{"formula": "RbTlS5", "sg": "Cm", "case": "neutral point defect V_{Tl}, 28 atoms/cell", "xc": "HSE06", "mean outward shift of the defect site's first shell of neighbours [Å]": 0.013, "largest shift of a host atom [Å]": 0.491}
{"formula": "Mg4NiCu2", "sg": "R-3m", "case": "Au substituting for Ni, 1 in 4", "xc": "r2SCAN+rVV10", "density of states within about 0.4 eV of the Fermi level [states/eV per atom]": 0.342}
{"formula": "Mg3La3Au2In", "sg": "P-62m", "case": "(10-10)-oriented surface, 6.5 Å thick", "xc": "HSE06", "remark": "doubtful: it includes the strain energy of another functional's geometry", "surface energy [J/m²]": 1.0}
{"formula": "HfNb2Ti3C6", "sg": "C2/m", "case": "neutral point defect Ti_{Nb}, 36 atoms/cell", "xc": "r2SCAN+SOC", "density of states within about 0.4 eV of the Fermi level [states/eV per atom]": 0.241}
{"formula": "Sr2Sc2O5", "sg": "C2/m", "case": "(110)-oriented surface, 7.7 Å thick", "xc": "HSE06", "mean distance to the nearest neighbour [Å]": 2.056, "distance between the film's outermost nuclei [Å]": 6.424, "shortest distance between two atoms [Å]": 1.925}
{"formula": "Sc4CPb2", "sg": "I4/mmm", "xc": "HISS+SOC", "calculated band gap [eV]": 0.0}
{"formula": "Co3PtCu5", "sg": "Fmm2", "xc": "r2SCAN", "net moment [μB per atom]": 0.7}
{"formula": "BaPdP", "sg": "I4_1md", "case": "(100)-oriented surface, 10.9 Å thick", "xc": "PBEsol", "surface energy [J/m²]": 0.9}
{"formula": "WTi2VC4", "sg": "P-1", "case": "Zr substituting for W, 1 in 4", "xc": "r2SCAN", "lattice constant a [Å]": 3.048, "lattice constant b [Å]": 5.269, "lattice constant c [Å]": 5.293, "mean distance from the doped site to its 6 nearest neighbours [Å]": 2.222, "change in volume per atom [%]": 1.704}
{"formula": "Ca2Pd3NiAs4", "sg": "P-4m2", "case": "neutral point defect Ni_{i}, 30 atoms/cell", "xc": "LDA", "density of states within about 0.4 eV of the Fermi level [states/eV per atom]": 0.495}
{"formula": "CaPS3", "sg": "C2/m", "case": "sheet, 2 layers", "xc": "HSE06+D3(BJ)", "ionization potential [eV]": 7.6}
{"formula": "Ca3Sn5", "sg": "Cmcm", "xc": "LAK", "density of states within about 0.4 eV of the Fermi level [states/eV per atom]": 0.353}
{"formula": "LaPdIn", "sg": "P-62m", "xc": "HSE06", "remark": "doubtful: it includes the strain energy of another functional's geometry", "energy of formation [eV per atom]": -1.0}
{"formula": "LaScNiP2", "sg": "P6_3mc", "case": "(10-10)-oriented surface, 3.5 Å thick", "xc": "PBEsol", "surface energy [J/m²]": 1.6}
{"formula": "InAl5P2As4", "sg": "P1", "case": "neutral Al-on-As antisite (site 1 of 4), 24-atom cell, from the pure elements", "xc": "PBEsol", "remark": "doubtful", "defect formation energy [eV]": 3.5}
{"formula": "Y2Rh2Zn", "sg": "C2/c", "case": "(100)-oriented surface, 4.8 Å thick", "xc": "HSE06", "calculated band gap [eV]": 0.0}
{"formula": "hafnium tritelluride", "sg": "P2_1/m", "case": "point defect Ti_{Hf}, 1/8 substitution", "xc": "r2SCAN+D3(BJ)", "substitution energy [eV]": 0.7}
{"formula": "TiSb3P", "sg": "Pm", "xc": "HSE06", "volume [Å³ per atom]": 24}
{"formula": "Sn6Ge14As", "sg": "Cm", "case": "near configuration", "xc": "vdW-DF-cx", "density of states within about 0.4 eV of the Fermi level [states/eV per atom]": 0.130}
{"formula": "Zr2Co", "sg": "I4/mcm", "case": "Ti substituting for Zr, 1 in 16", "xc": "HSE06", "density of states within about 0.4 eV of the Fermi level [states/eV per atom]": 0.727}
{"formula": "BiSb3SeTe5", "case": "2D sheet", "xc": "r2SCAN", "lattice constant a [Å]": 4.279, "lattice constant b [Å]": 7.417, "height between the outermost atoms [Å]": 7.527}
{"formula": "Tl2MnCl2Br4", "sg": "I4/mmm", "case": "neutral point defect V_{Br}, 36 atoms/cell", "xc": "r2SCAN", "net spin moment of the cell [μB]": 13, "largest spin moment on one atom [μB]": 3.706}
{"formula": "Mg2NiIn8", "sg": "P4/mmm", "case": "neutral point defect C_{i}, 33-atom supercell, referenced to the pure elements", "xc": "SOGGA", "remark": "doubtful: it includes the strain energy of another functional's geometry", "defect formation energy [eV]": 2.6}
{"formula": "AgCu3", "sg": "P4/mmm", "xc": "optPBE-vdW", "density of states within about 0.2 eV of the Fermi level [states/eV per atom]": 0.294}
{"formula": "TaCo2Cu", "sg": "Fm-3m", "case": "point defect Nb_{Ta}, 1/8 substitution", "xc": "PBEsol", "density of states within about 0.4 eV of the Fermi level [states/eV per atom]": 0.540}
{"formula": "Ir3Rh5", "sg": "P4/mmm", "case": "(110) surface, 7.6 Å film", "xc": "optB88-vdW", "density of states within about 0.2 eV of the Fermi level [states/eV per atom]": 1.769}
{"formula": "Cs5CuO2Te", "sg": "P4/mmm", "case": "neutral Cu vacancy, 36-atom cell", "xc": "r2SCAN", "largest spin moment on one atom [μB]": 0.131}
{"formula": "Hf3Ru2Pd", "sg": "P4/mmm", "xc": "r2SCAN+SOC", "density of states within about 0.2 eV of the Fermi level [states/eV per atom]": 0.571}
{"formula": "Pb10Mg2Te3Se6S3", "sg": "I4/mmm", "xc": "PBEsol", "energy of formation [eV per atom]": -0.6}
{"formula": "iron monostannide", "case": "(10-11) thin film, thickness ≈ 8 Å, In substituted for the outermost Sn", "xc": "r2SCAN", "remark": "doubtful", "work function [eV]": 4.4}
{"formula": "VMoS2Se2", "sg": "Cm", "xc": "HSE06+D3(BJ)", "calculated band gap [eV]": 0.0}
{"formula": "Cd5S2Se3", "sg": "C2", "case": "(100) surface, 14.2 Å film", "xc": "LDA", "ionization potential [eV]": 5.7}